{"compound": "one excess H2O in molecular or dissociated (2 OH) form in a-InGaZnO4 with its density lowered to 4.75 g/cm³", "system": "Fermi level at the conduction band minimum, against water vapour", "method": "HSE06 (relaxed in HSE06)", "remark": "a learned potential made the glass; not checked against measurements, and a related check on crystals missed; without dispersion", "standard deviation over sites beside voids of the formation energy (charge 0, as two hydroxyls) [eV]": 0.41, "standard deviation over sites beside voids of the formation energy (charge 0, as a whole molecule) [eV]": 0.22}